DFT results

- tetragonal As4 Be1 Ca1 Sn2 (space group I-4): G0W0 from r2SCAN (with r2SCAN's spin-orbit coupling added) calculated least direct gap by G0W0 with spin-orbit coupling 1.00 eV, calculated excess of the least direct gap over the band gap by G0W0 with spin-orbit coupling 0.00 eV
- monoclinic As3 Cd2 P1 Sn2 (space group C2): G0W0 from r2SCAN (with r2SCAN's spin-orbit coupling added) calculated least direct gap by G0W0 with spin-orbit coupling 0.34 eV, calculated excess of the least direct gap over the band gap by G0W0 with spin-orbit coupling 0.00 eV
- monoclinic N3 P1 Si1 (space group P21): G0W0 from r2SCAN calculated least direct gap by G0W0 with spin-orbit coupling 6.84 eV, calculated excess of the least direct gap over the band gap by G0W0 with spin-orbit coupling 0.11 eV
- rhombohedral Al1 As1 Se1 Zn1 (space group R3m): G0W0 from r2SCAN (with r2SCAN's spin-orbit coupling added) calculated least direct gap by G0W0 with spin-orbit coupling 2.67 eV, calculated excess of the least direct gap over the band gap by G0W0 with spin-orbit coupling 0.00 eV
- rhombohedral La6 O12 W1 (space group R-3): G0W0 from r2SCAN (with r2SCAN's spin-orbit coupling added) calculated least direct gap by G0W0 with spin-orbit coupling 4.94 eV, calculated excess of the least direct gap over the band gap by G0W0 with spin-orbit coupling 0.02 eV
- monoclinic As1 Se2 (space group P21): G0W0 from r2SCAN (with r2SCAN's spin-orbit coupling added) calculated least direct gap by G0W0 with spin-orbit coupling 1.58 eV, calculated excess of the least direct gap over the band gap by G0W0 with spin-orbit coupling 0.05 eV
- pyrochlore La2Hf2O7 (space group Fd-3m): G0W0 from r2SCAN (with r2SCAN's spin-orbit coupling added) calculated least direct gap by G0W0 with spin-orbit coupling 6.40 eV, calculated excess of the least direct gap over the band gap by G0W0 with spin-orbit coupling 0.00 eV
- cubic Al5 In3 O12 (space group Ia-3d): G0W0 from r2SCAN (with r2SCAN's spin-orbit coupling added) calculated least direct gap by G0W0 with spin-orbit coupling 5.04 eV, calculated excess of the least direct gap over the band gap by G0W0 with spin-orbit coupling 0.05 eV